Computed values

In2 Mg1 Te3 (#139); r2SCAN+rVV10, from the optical spectrum; plasma energy of the free electrons 5.13 eV
Cd1 In1 Li1 Mg1 (#119); r2SCAN, from the optical spectrum; plasma energy of the free electrons 7.34 eV
In1 Te1 Tl1 (#164), wavelength: 633, thickness: 10; r2SCAN+rVV10, from the optical spectrum; plasma energy of the free electrons 3.50 eV
layered LiTiO₂; r2SCAN, from the optical spectrum; plasma energy of the free electrons 2.74 eV
Heusler YPd₂In; r2SCAN, from the optical spectrum; plasma energy of the free electrons 5.91 eV
Br2 Ir1 O1 (#71); r2SCAN, from the optical spectrum; plasma energy of the free electrons 4.15 eV
Hf4CNCl4 (P2/m); r2SCAN+rVV10, from the optical spectrum; plasma energy of the free electrons 3.94 eV
As2 Na1 Sn2 (#166); r2SCAN, from the optical spectrum; plasma energy of the free electrons 2.66 eV
Ba1 Pb1 Sn2 (#123); r2SCAN, from the optical spectrum; plasma energy of the free electrons 4.16 eV
KScCl3 (P63/mmc); r2SCAN+rVV10, from the optical spectrum; plasma energy of the free electrons 2.23 eV
TlAg4Te4 (C2/m); r2SCAN+rVV10, from the optical spectrum; plasma energy of the free electrons 4.23 eV
CsCu2S2 (I4/mmm), wavelength: 1400, thickness: 10; r2SCAN, from the optical spectrum; plasma energy of the free electrons 2.39 eV
Ni2 Si2 Th1 (#139); r2SCAN, from the optical spectrum; plasma energy of the free electrons 4.74 eV
S7 Sc2 Zr3 (#2), wavelength: 633, thickness: 200; PBEsol, from the optical spectrum; plasma energy of the free electrons 3.83 eV
C4 Ni1 Sc3 (#71); r2SCAN, from the optical spectrum; plasma energy of the free electrons 2.65 eV
Ba1 Cd2 Mg2 (#139), wavelength: 300, thickness: 10; PBEsol, from the optical spectrum; plasma energy of the free electrons 5.26 eV
C1 N1 Nb2 (#123); r2SCAN, from the optical spectrum; plasma energy of the free electrons 8.51 eV
Sb1 Te2 Th1 (#63), wavelength: 800, thickness: 10; PBEsol, from the optical spectrum; plasma energy of the free electrons 5.00 eV
Co1 P1 Th1 (#187); r2SCAN, from the optical spectrum; plasma energy of the free electrons 2.88 eV
CaAgAl2 (R-3m), wavelength: 350, thickness: 10; PBEsol, from the optical spectrum; plasma energy of the free electrons 4.48 eV
Ba5 Cu42 P10 (#25); r2SCAN, from the optical spectrum; plasma energy of the free electrons 4.34 eV
H4 Na4 Rh1 (#87); r2SCAN+rVV10, from the optical spectrum; plasma energy of the free electrons 3.40 eV
Hg9 O1 (#166), wavelength: 633, thickness: 10; r2SCAN, from the optical spectrum; plasma energy of the free electrons 5.00 eV
O3-sodium titanium disulfide (#166); r2SCAN, from the optical spectrum; plasma energy of the free electrons 1.64 eV
Cd3 Sc1 (#194); r2SCAN, from the optical spectrum; plasma energy of the free electrons 4.47 eV
Ac1 Bi2 Na1 Te1 (#129); r2SCAN, from the optical spectrum; plasma energy of the free electrons 5.50 eV
Ga2 K1 Sn2 (#139); r2SCAN, from the optical spectrum; plasma energy of the free electrons 5.82 eV
C6 Si1 Sr2 Zn1 (#187); r2SCAN, from the optical spectrum; plasma energy of the free electrons 3.68 eV
Pt2 Sc1 Zr1 (#164), wavelength: 633, thickness: 10; PBEsol, from the optical spectrum; plasma energy of the free electrons 3.13 eV
ordered LiHg₀.₅Zn₀.₅ (#225); r2SCAN+rVV10, from the optical spectrum; plasma energy of the free electrons 8.54 eV
CsCl-type LuPd (#221); r2SCAN, from the optical spectrum; plasma energy of the free electrons 7.13 eV
ordered K₀.₅Li₁.₅Au (#129); r2SCAN, from the optical spectrum; plasma energy of the free electrons 5.28 eV